First-principles data

compound; symmetry; system; theory; remark; result; measured
β-tungsten silicide; -; biaxially strained by +1% in the (11-20) plane; r2SCAN+rVV10; -; theoretical bandgap energy 0.17 eV; WSi2 (hexagonal, P6222): band gap 0.4 eV (film, thermal gap from intrinsic region above 800 K, metastable phase, sheet resistivity vs temperature)
LiPtGaCl6; P-31c; -; MACE-MPA-0 (machine-learned potential); without LO-TO splitting; maximum zone-center phonon frequency (no LO-TO splitting) 260 cm⁻¹; -
LaNiGa2; Cmmm; P = 12 GPa; r²SCAN; -; "lattice constant a 4.083 angstrom; b-axis lattice constant 17.09 angstrom; c lattice constant 4.064 angstrom; density 7.896 g/cm3; ⟨dNN⟩ 2.547 angstrom; minimum distance from La to its nearest neighbors 3.109 angstrom"; -
CuAgBrI; R3m; on the lattice of NaAgBrI; GGA-PBE; -; theoretical bandgap energy 0.96 eV; -